Computed values

r2SCAN predicts that La2ZrS5 in Pnma has a density of states effective mass for electrons of 0.84 m0, an effective density of states for electrons at T = 300 K of 1.9e+19 per cm³, an energy distance from the lowest conduction band to the next of 0.30 eV, an effective mass of a hole (m*_h) of 0.62 m0, a hole DOS effective mass of 0.62 m0 and a N_V (300 K) of 1.2e+19 per cm³.

r2SCAN shifted to the HSE06 gap gives AgOsF6 in R-3 a lowest photon energy with direct absorption coefficient α_dir ≥ 1 μm⁻¹ of 3.07 eV, a calculated optical absorption onset relative to E_g of 0.12 eV, a lowest photon energy with direct absorption coefficient α_dir ≥ 10 μm⁻¹ of 3.17 eV, a direct-transition absorption coefficient α(589 nm) of 0.00 per μm and a limiting efficiency of a 0.5-micrometre-thick solar cell based on the direct absorption spectrum of 3.7 %.

r2SCAN predicts that Al2 Fe2 V3 in R-3m has a N_3d(E_F) of V in states/(eV·V atom) of 0.46, a N_3d(E_F) of Fe in states/(eV·Fe atom) of 0.54 and a N_3p(E_F) of Al in states/(eV·Al atom) of 0.17.

r2SCAN+rVV10 gives La1 Te6 Y1 in Amm2 an enthalpy of formation of -1.2 eV/atom.

r2SCAN gives Bi1 Mg4 Sn3 Sr2 in P-4m2 a magnitude of C_Q(Bi) of 486 MHz and a highest pure quadrupole resonance frequency of bismuth of 81.1 MHz.

r2SCAN predicts that Rb2LaNb2O7 in Cmcm has a reflectance at a wavelength of 450 nm of 11 %, a reflectance at a wavelength of 550 nm of 8 %, a reflectance at a wavelength of 633 nm of 6 % and a reflectance at a wavelength of 650 nm of 6 %.

r2SCAN predicts that Mn1 Mo2 N1 Sn1 in P4/mmm has a N(E_F) of 0.53 per eV per atom.

r2SCAN predicts that Cs4 Mo3 O20 U3 in P1 has a NN Mo–O separation of 1.72 Å, a NN U–O separation of 1.81 Å and a NN Cs–O separation of 3.04 Å.

r2SCAN gives Hf2 Mg1 Sn1 in P4/mmm a Fermi-level DOS including spin-orbit effects of 0.70 per eV per atom.

r2SCAN predicts that Ru4 Y1 Zr3 in R-3m has a N(E_F) of 0.26 per eV per atom.

r2SCAN predicts that K1 Pb1 in I4_1/acd has an energy separation between the two highest valence bands of 0.25 eV.

r2SCAN predicts that Ga2 Hf1 Pt9 in P4/mmm has a N(E_F) of 0.58 per eV per atom.